Computed values

A (001)-oriented surface of orthorhombic Fe2GeO5 (Cmcm) (14.2 Å film) was studied in HSE12s (remark: doubtful: it includes the strain energy of another functional's geometry), where its γ_surf equals 1.99 J/m2.
Within DFT-r2SCAN, a (010)-oriented surface of monoclinic La6PAs5 (C2/m) (6.5 Å film) is found to have a γ_surf of 1.29 J/m2.
A (100)-oriented surface of tetragonal calcium nickel silver germanide CaNiAgGe (P4/nmm) (3.9 Å film) was studied in DFT-HSE06 (remark: doubtful: it includes the strain energy of another functional's geometry), where its γ_surf equals 0.89 J/m2.
Within DFT (LDA), a (110)-oriented surface of tetragonal cadmium tin telluride CdSn4Te5 (I4) (13.9 Å film) (remark: doubtful: it includes the strain energy of another functional's geometry) is found to have a γ_surf of 0.40 J/m2.
A (001)-oriented surface of orthorhombic intermetallic Mg5In6Al (Immm) (20.4 Å film) was studied in PET-OMAD-S (machine-learned potential), where its γ_surf equals 0.56 J/m2.
Within PET-OMat-S (machine-learned potential), a (10-10)-oriented surface of hexagonal intermetallic ScIrGa (P-62m) (18.2 Å film) is found to have a γ_surf of 1.42 J/m2.
A (11-20)-oriented surface of trigonal W2MoSiC4 (P3m1) (4.7 Å film) was studied in SevenNet-l3i5 (machine-learned potential), where its γ_surf equals 2.19 J/m2.
The (100) surface of W5Mo4 (C2/m) (14.1 Å film) was studied in DFT-PBEsol, where its γ_surf equals 4.10 J/m2.
Within BEEF-vdW, a (010)-oriented surface of orthorhombic cobalt silicide Co3Si (Cmcm) (3.7 Å film) (remark: doubtful: it includes the strain energy of another functional's geometry) is found to have a γ_surf of 2.40 J/m2.
Within DFT-r2SCAN, the (11-20) surface of CaLaPt4In2 (P-6m2) (4.6 Å film) is found to have a γ_surf of 1.02 J/m2.
Within MACE-MPA-0 (machine-learned potential), a (110)-oriented surface of tetragonal intermetallic V3W5 (P4/mmm) (10.9 Å film) is found to have a γ_surf of 3.07 J/m2.
Within DFT-HSE06, a (110)-oriented surface of tetragonal intermetallic Ti5Ru3 (P4/mmm) (4.3 Å film) (remark: doubtful: it includes the strain energy of another functional's geometry) is found to have a γ_surf of 2.43 J/m2.
Within r2SCAN+rVV10, a (010)-oriented surface of double perovskite Ca2AlTaO6 (8.1 Å film) is found to have a γ_surf of 1.87 J/m2.
A (001)-oriented surface of monoclinic magnesium silver chloride MgAgCl3 (P2_1/m) (17.7 Å film) was studied in BEEF-vdW (remark: doubtful: it includes the strain energy of another functional's geometry), where its γ_surf equals 0.11 J/m2.
A (001)-oriented surface of orthorhombic hafnium cobalt silicide HfCoSi2 (Cmcm) (13.6 Å film) was studied in DFT-r2SCAN, where its γ_surf equals 1.67 J/m2.
A (111)-oriented surface of cubic titanium cobalt boride Ti2Co6B (Fm-3m) (4.2 Å film) was studied in DFT-r2SCAN (remark: doubtful), where its γ_surf equals 2.55 J/m2.
A (11-20)-oriented surface of trigonal lanthanum yttrium copper oxide LaYCu2O4 (P-3m1) (3.7 Å film) was studied in DFT-r2SCAN, where its γ_surf equals 0.73 J/m2.
The (100) surface of TiMo2Ga2 (P4/mbm) (16.7 Å film) was studied in DFT-HSE06 (remark: doubtful: it includes the strain energy of another functional's geometry), where its γ_surf equals 2.92 J/m2.
A (11-20)-oriented surface of rhombohedral silver gallium telluride AgGaTe2 (R3m) (4.4 Å film) was studied in DFT-HSE06 (remark: doubtful: it includes the strain energy of another functional's geometry), where its γ_surf equals 0.08 J/m2.
A (100)-oriented surface of monoclinic intermetallic Ta3Mo (C2/m) (4.6 Å film) was studied in N12 (remark: doubtful: it includes the strain energy of another functional's geometry), where its γ_surf equals 2.87 J/m2.
A (10-10)-oriented surface of trigonal indium gallium nitride In2GaN3 (P-3m1) (11.1 Å film) was studied in PBEsol+D3(BJ) (remark: doubtful: it includes the strain energy of another functional's geometry), where its γ_surf equals 2.79 J/m2.
A (11-20)-oriented surface of trigonal Pb2SnS2Te (P-3m1) (6.4 Å film) was studied in SG4, where its γ_surf equals 0.51 J/m2.
A (111)-oriented surface of cubic plutonium germanide PuGe3 (Pm-3m) (9.7 Å film) was studied in DFT-PBEsol (remark: not the ground state), where its γ_surf equals 1.03 J/m2.
A (100)-oriented surface of orthorhombic strontium oxide SrO2 (Cmcm) (12.9 Å film) was studied in r2SCAN+D3(BJ), where its γ_surf equals 0.54 J/m2.
The (110) surface of HfZr5Ru4 (P4/mmm) (6.9 Å film) was studied in r2SCAN+SOC (remark: doubtful: it includes the strain energy of another functional's geometry), where its γ_surf equals 2.09 J/m2.
Within PET-OMAD-S (machine-learned potential), the (100) surface of Zr2WGe2 (P4/mbm) (13.6 Å film) is found to have a γ_surf of 2.29 J/m2.
A (11-20)-oriented surface of trigonal potassium sodium copper telluride KNaCu2Te2 (P-3m1) (6.6 Å film) was studied in DFT-HSE06, where its γ_surf equals 0.37 J/m2.
A (110)-oriented surface of orthorhombic intermetallic CaPtZn3 (Cmcm) (15.4 Å film) was studied in DFT-r2SCAN, where its γ_surf equals 1.03 J/m2.
Within r2SCAN+rVV10, a (11-20)-oriented surface of rhombohedral intermetallic NiAgCu3 (R3m) (6.5 Å film) (remark: doubtful: it includes the strain energy of another functional's geometry) is found to have a γ_surf of 1.77 J/m2.
A (11-20)-oriented surface of rhombohedral intermetallic Ru2PtAg (R3m) (4.1 Å film) was studied in DFT-HSE06 (remark: doubtful: it includes the strain energy of another functional's geometry), where its γ_surf equals 2.18 J/m2.
Within mBEEF, a (110)-oriented surface of monoclinic iron chromium selenide FeCr2Se4 (C2/m) (17.0 Å film) (remark: doubtful: it includes the strain energy of another functional's geometry) is found to have a γ_surf of 0.51 J/m2.
A (11-20)-oriented surface of hexagonal ordered YAs0.5Sb0.5 (P6_3/mmc) (10.4 Å film) was studied in DFT-r2SCAN, where its γ_surf equals 1.19 J/m2.